Calculated properties

1. vertical ZrSeS/WSeS heterostructure of monolayers: r²SCAN+rVV10 with HSE06 band edges CBO (top layer − the bottom layer) -0.857 eV
2. Ag/ZnSe(001) Schottky contact: r²SCAN with HSE06 band edges (remark: this method failed a lab check: a barrier's change between two contacts on one III–V crystal; this method failed a lab check: a barrier's change between two nitrides or other such compounds on Si or Ge) n-type SBH 1.31 eV, p-type SBH 0.978 eV; vs experiment: Ag on ZnSe: Schottky barrier for electrons = 1.21 eV (300 K)
3. Ca(111) deposited on W-terminated WC(0001): r²SCAN+rVV10 work of separation (WoS) 2.21 J/m², work of adhesion (capped at twice the metal surface energy) 1.12 J/m², equilibrium contact angle 0 degrees, interlayer distance at the interface 2.84 Å
4. cubic HfPdSn(110)/monoclinic SrNb2O6(010) heterostructure, lattice match 2: r²SCAN+rVV10 with HSE06 band edges VBO (film − the substrate) 3.94 eV, CBO (film − the substrate) 0.00802 eV
5. cubic GaAs(110) covered by cubic LaH2(110): r²SCAN+rVV10 (remark: this method failed a lab check: work of separation) work of interfacial separation 1.90 J/m²
6. Mg3BaGe2 (space group C2/m): DFT (r2SCAN) ΔEf -0.46 eV/atom
7. orthorhombic MgGeN2(100) covered by rhombohedral NaTmS2(0001): r²SCAN+rVV10 work of interfacial separation 0.580 J/m², minimum atom–atom distance between film and substrate 2.43 Å, interface dipole potential -1.49 eV
8. trigonal HfSe2(0001)/orthorhombic Ag3PS4(010) heterostructure: r²SCAN+rVV10 with HSE06 band edges VBO (film − the substrate) 0.0187 eV, CBO (film − the substrate) -1.28 eV
9. P63/mmc Tl(10-11) on Ccce AuSn4(110), fit 2: r²SCAN+rVV10 work of interfacial separation 1.04 J/m², minimum atom–atom distance between film and substrate 3.02 Å, ΔΦ (film relative to the substrate) -0.744 eV
10. K0.5Na0.5NbO3/SrSnO3 on NdScO3(001): a dielectric-dependent hybrid+SOC (remark: this method failed a lab check: barrier for electrons) CBO (second layer − the first layer) 0.760 eV
11. cubic La2Zr2O7(110) covered by orthorhombic Gd3NbO7(100): r²SCAN+rVV10 work of interfacial separation 1.88 J/m², minimum atom–atom distance between film and substrate 2.14 Å, interface dipole potential -0.915 eV
12. hexagonal BeO(10-10) covered by tetragonal TiAlN2(110) [rock salt (100)]: r²SCAN+rVV10 minimum atom–atom distance between film and substrate 1.86 Å, interface dipole potential -0.240 eV
13. monoclinic ZrSe3(001)/cubic Si(110) heterostructure, lattice match 2: r²SCAN+rVV10 with HSE06 band edges VBO (film − the substrate) -0.372 eV, CBO (film − the substrate) -0.541 eV
14. tetragonal AgGaS2(101) covered by cubic Ni3Si(110): r²SCAN+rVV10 (remark: this method failed a lab check: work of separation) work of interfacial separation 2.24 J/m²
15. 2L-ZrTiSe4: r²SCAN+rVV10 (remark: this method failed a lab check: work of separation) interlayer separation energy 0.312 J/m²
16. cubic RbBr(110)/tetragonal CuGaTe2(110) heterostructure: r²SCAN+rVV10 with HSE06 band edges VBO (film − the substrate) -3.35 eV, CBO (film − the substrate) 0.811 eV
17. tetragonal ZnGeP2(100) covered by tetragonal HfSiS(001): r²SCAN+rVV10 minimum atom–atom distance between film and substrate 2.15 Å, interface dipole potential -0.109 eV
18. cubic Mo(110)/monoclinic SrNb2O6(010) stack: r²SCAN+rVV10 with HSE06 band edges (remark: this method failed a lab check: a barrier's change between two metals on one substrate) n-type SBH 0.283 eV, p-type SBH 4.23 eV
19. cubic Li2O(111) covered by cubic Al(111): r²SCAN+rVV10 minimum atom–atom distance between film and substrate 1.89 Å, interface dipole potential 3.31 eV
20. tetragonal Hg2GeSe4(001) covered by cubic KZnF3(100): r²SCAN+rVV10 work of interfacial separation 0.489 J/m², minimum atom–atom distance between film and substrate 2.44 Å, interface dipole potential 0.818 eV
21. Pm-3m HoMg(110) on Ibam Ba2ZnSb2(010): r²SCAN+rVV10 minimum atom–atom distance between film and substrate 2.95 Å, interface dipole potential 1.35 eV
22. cubic YSe(100)/cubic SrO(100) stack: r²SCAN+rVV10 with HSE06 band edges (remark: this method failed a lab check: a barrier's change between two metals on one substrate) n-type SBH 0.919 eV, p-type SBH 3.86 eV
23. C2/c Bi2Se3O10(100) on Fm-3m SrF2(111): r²SCAN+rVV10 with HSE06 band edges VBO (film − the substrate) 1.16 eV, CBO (film − the substrate) -3.21 eV
24. Ge4Te3Se (space group P2/c): r²SCAN+rVV10 average volume per atom 25.9 Å³ per atom